Simulation summary

Rh<sub>3</sub>Bi<sub>2</sub>S<sub>2</sub> (No. 199), P<sub>S</sub>, 1 in 8 | r²SCAN+SOC | DOS near E<sub>F</sub> (about ±0.4 eV): 0.538 states/eV per atom
Sn<sub>2</sub>Ge<sub>3</sub> (No. 12) | DFT (LDA) | DOS near E<sub>F</sub> (about ±0.4 eV): 0.131 states/eV per atom
La<sub>2</sub>Sc<sub>2</sub>Ge<sub>2</sub>C (No. 139) | optB88-vdW (remark: doubtful: the average over energy may be far from the value at the Fermi level itself, and can even change the other way) | DOS near E<sub>F</sub> (about ±0.4 eV): 0.329 states/eV per atom
La<sub>2</sub>Ni<sub>3</sub>P<sub>4</sub> (No. 115), neutral V<sub>Ni</sub> (site 2 of 3), 36-atom cell | DFT-HSE06 | DOS near E<sub>F</sub> (about ±0.4 eV): 0.294 states/eV per atom